DFT results

- Mg2HgSSe2 (Cmc2_1): GGA-PBEsol volume per atom 25.8 Å³/atom